First-principles data

N diffusion along the Σ13 (431)[-111] symmetric tilt grain boundary in bcc Mo was studied in DFT (PBEsol) (remark: the same calculation in r2SCAN missed its lab check), where its ΔE for moving the solute from its most stable bulk Mo site to the segregation site (negative = downhill) equals -1.66 eV.
Interstitial Ni in α-Al2O3 (R-3c) (net spin 0 μB at charge 0 and 1 μB at charge -1) was studied in r2SCAN meta-GGA (remark: one charge is never the lowest (negative U); such energies were too low in their lab check), where its vertical photoionisation energy for electron release from charge state -1 equals 1.71 eV and its vertical emission energy for recombination of a valence band hole with the defect in charge state -1 equals 5.44 eV.
Within BEEF-vdW on rescaled rev-vdW-DF2 geometries, N migration toward the Si-terminated (021) face of ZrSi2 from below (axes c < a < b, the most weakly bound atom of an adsorbed layer of 9.8 N atoms/nm² (6 per cell), with the others left on the surface, from its most stable site up to 2.58 Å deep to that on the surface) (remark: not checked against measurements; the layer reconstructs the surface, and other reconstructions may be lower; metastable, as a structure with one of the layer's atoms under the surface lies lower; not the effective barrier, as the route passes a lower minimum that would trap the atom) is found to have a saddle-point energy relative to the initial site, ZPE not included of 0.29 eV.
Within r2SCAN meta-GGA, Pb at the Ga position in hexagonal GaN (charge -1) is found to have a q_Bader(N) averaged over 3 atoms 2.3 Å from the defect center of -1.59 e, a Bader charge on a single N atom at 2.4 Å from the defect centre of -1.62 e, a q_Bader(Ga) averaged over 8 atoms 3.2 Å from the defect center of 1.61 e, a q_Bader(Ga) averaged over 3 atoms 3.3 Å from the defect center of 1.61 e, a Bader charge on a single N atom at 3.3 Å from the defect centre of -1.62 e and a q_Bader(N) averaged over 3 atoms 4.9 Å from the defect center of -1.62 e.